First-principles data

- bilayer PtSe₂ (antiparallel, AbC AcB stacking), planes listed from the bottom, A/B/C for anions, doped via symmetric top and back gates, Fermi-Dirac smearing of 300 K, coordinates frozen, lower vacuum potential subtracted from upper, both extrapolated to halfway between the outermost atoms: r2SCAN+rVV10 (remark: this method missed its lab check) Δφ (3×10¹³ electrons/cm²) 62.4 mV
- AbA-CbC-stacked antiparallel bilayer with MoSe₂ on top of WSe₂, sites lettered from the bottom, anions in capitals, strained to a common lattice, doped by two symmetric gates, carriers at 300 K, atoms held fixed, steps are vacuum above minus below, each extrapolated to the plane midway between the outermost atoms: rev-vdW-DF2 with spin-orbit coupling (remark: the same calculation in r2SCAN+rVV10 missed its lab check) Δφ (3×10¹³ electrons/cm²) -106.9 mV
- untwisted double-layer WSe₂ with staggered AbA BcB stacking order, planes listed from the bottom, A/B/C for anions, doped via symmetric top and back gates, Fermi-Dirac smearing of 300 K, coordinates frozen, lower vacuum potential subtracted from upper, both extrapolated to halfway between the outermost atoms: LDA (remark: the same calculation in r2SCAN+rVV10 missed its lab check) Δφ (3×10¹³ electrons/cm²) -34.1 mV